InGaZnO₄ in a low-density amorphous state at 5.24 g/cm³, Zn atom (bonded to 4 O; 3.67 Å from the defect) at an O vacancy holding one H (charge +1; as H on metal; the missing O was bonded to 2 In and 2 Zn; nearest metals Zn at 1.7 Å, In at 2.3 Å, Zn at 2.4 Å, In at 2.8 Å and Zn at 4.3 Å) / LAK on r2SCAN geometries (remark: such values missed their lab check; a learned potential made the glass; includes a lasting rearrangement of the glass) / quadrupole coupling C_Q of ⁶⁷Zn 37.9 MHz
amorphous InZnO_x (In/Zn = 1/3), Zn atom (bonded to 4 O; 3.54 Å from the defect) at an O vacancy holding two H (charge +2; as one H on metal and a hydroxyl; the missing O was bonded to 1 In and 3 Zn; nearest metals Zn at 1.9 Å, Zn at 1.9 Å, In at 2.4 Å, Zn at 2.5 Å and Zn at 3.0 Å) / HSE06 on r2SCAN geometries (remark: such values missed their lab check; a learned potential made the glass) / quadrupole coupling C_Q of ⁶⁷Zn -20.9 MHz
amorphous In-Ga-Zn-O (In:Ga:Zn = 1:3:2), Zn atom (bonded to 4 O; 2.81 Å from the defect) at interstitial H (charge -1; as a hydroxyl; nearest metals Ga at 2.3 Å, Zn at 2.5 Å, Ga at 2.8 Å, Zn at 2.8 Å and Ga at 2.9 Å) / HSE06 on r2SCAN geometries (remark: such values missed their lab check; a learned potential made the glass; metals trap two of the electrons, and in HSE06 such forms are almost never as stable as charge +1; the sign means little, as η is near 1) / quadrupole coupling C_Q of ⁶⁷Zn -27.1 MHz